Within PBEsol + Landauer transport, Mo at the Σ9 (221)[1-10] symmetric tilt boundary in face-centred cubic Rh (dopant on Rh site, 1.15 dopant atoms/nm²) (remark: the same calculation in r2SCAN missed its lab check on pure metals' clean boundaries; may not be converged) is found to have an impurity-induced excess boundary resistance (resistance × area) of 0.045 fΩ m², a specific resistance (resistance × area) of 0.453 fΩ m², a 1 − T̄ (T̄ = mean electron transmission probability) of 50.4 % and a Landauer conductance per unit cross-sectional area of 1.114 ×10¹⁵ S/m². Ru at the Σ9 (221)[1-10] symmetric tilt grain boundary in fcc Ir (substituting for Ir, 4.51 solute atoms per nm²) was studied in LAK + Landauer transport (remark: the same calculation in r2SCAN missed its lab check on pure metals' clean boundaries; may not be converged), where its impurity-induced excess boundary resistance (resistance × area) equals 0.056 fΩ m², its specific resistance (resistance × area) equals 0.730 fΩ m², its 1 − T̄ (T̄ = mean electron transmission probability) equals 58.4 % and its Landauer conductance per unit cross-sectional area equals 0.8000 ×10¹⁵ S/m². H at the Σ3 (112)[1-10] CTB in BCC W (interstitial segregant, 8.13 atoms/nm² of boundary) was studied in PBEsol + Landauer transport (remark: the same calculation in r2SCAN missed its lab check on pure metals' clean boundaries; may not be converged), where its impurity-induced excess boundary resistance (resistance × area) equals 0.053 fΩ m², its specific resistance (resistance × area) equals 1.02 fΩ m², its 1 − T̄ (T̄ = mean electron transmission probability) equals 48.3 % and its Landauer conductance per unit cross-sectional area equals 0.4755 ×10¹⁵ S/m². Within PBEsol + Landauer transport, W on the Si site at the (101) twin boundary in MnP-type NiSi (solute coverage 0.99 atoms/nm²) (remark: the same calculation in r2SCAN missed its lab check on pure metals' clean boundaries; a lower structure may exist; may not be converged) is found to have an impurity-induced excess boundary resistance (resistance × area) of 0.21 fΩ m², a specific resistance (resistance × area) of 1.82 fΩ m², a 1 − T̄ (T̄ = mean electron transmission probability) of 53.5 % and a Landauer conductance per unit cross-sectional area of 0.2939 ×10¹⁵ S/m².